Computed values

According to r²SCAN, ScCu2InO4 (space group P-3m1) (-1% biaxial strain in the (0001) plane) has a strain-induced change in total energy of 1.859 meV/atom and an average in-plane normal stress (+ tensile, − compressive) of -2.283 GPa.

According to PET-MAD-S 1.6 (machine-learned potential), monoclinic Zn2GeSiN4 (space group P2_1, #4) (+1% (001) biaxial strain) has a strain-induced change in total energy of 2.557 meV/atom and an average in-plane normal stress (+ tensile, − compressive) of 3.773 GPa.

According to SevenNet-0 (machine-learned potential), orthorhombic Pb3HfNb2O9 (space group Cmmm, #65) (-2.4% (001) biaxial strain) has a strain-induced change in total energy of 17.56 meV/atom and an average in-plane normal stress (+ tensile, − compressive) of -8.747 GPa.

According to rigid-ion Morse (force field), orthorhombic MgZn2O3 (space group Cmc2_1, #36) (+2% (010) biaxial strain, out-of-plane dimension fixed) has a strain-induced change in total energy of 8.206 meV/atom and an average in-plane normal stress (+ tensile, − compressive) of 5.346 GPa.

According to r²SCAN, rhombohedral Sc3In2N5 (space group R-3m, #166) (+1.5% (0001) biaxial strain) has a strain-induced change in total energy of 7.597 meV/atom and an average in-plane normal stress (+ tensile, − compressive) of 6.668 GPa.

At the PBE level, rhombohedral PbSnSeTe (space group R3m, #160) (-3.6% (0001) biaxial strain, out-of-plane dimension fixed) shows a strain-induced change in total energy of 27.85 meV/atom and an average in-plane normal stress (+ tensile, − compressive) of -4.148 GPa.

According to Stillinger-Weber (force field), an ultrathin sheet of MoTe2 (+4% equibiaxial in-plane strain) has a strain-induced change in total energy of 36.00 meV/atom and an average in-plane stress (tensile positive) of 3.591 N/m.

According to PET-OMat-S (machine-learned potential), rhombohedral TaWC2 (space group R-3m, #166) ([1-100] axis strained uniaxially by +0.8%) has a strain-induced change in total energy of 0.978 meV/atom and a uniaxial stress (+ tensile, − compressive) of 3.431 GPa.